First-principles data

Formula & System & Method & Remark & Bond length O-Si [Å] & Bond length O-Hf (to the adsorbate) [Å] \\
\hline
(101) surface of α-cristobalite SiO$_{2}$ with a single-silanol density of 4.9 nm⁻² & surface O atom (bonded to Si, and to Hf of the adsorbate; 0.4 Å below the adsorbate-free surface's top heavy atom) beside the adsorbed product of the step O-Hf(NEtMe)3* + HCOOH → O-Hf(NEtMe)2(O2CH)* + HNEtMe (earlier: Hf(NEtMe)4 binds at O-H and loses NEtMe as HNEtMe), surface concentration Γ = 0.61 nm⁻² & r²SCAN+rVV10 & the product may have lower forms & 1.61 & 1.96 \\